Calculated properties

At the r²SCAN level, the (110) face of NbMo2Pt [Ama2] (10.2 Å thick film) shows a surface energy per unit area of 2.7 J m⁻².